{"formula": "HgAl2Se2Te2", "sg": "C2", "xc": "r2SCAN meta-GGA", "volume [Å^3/atom]": 29.6}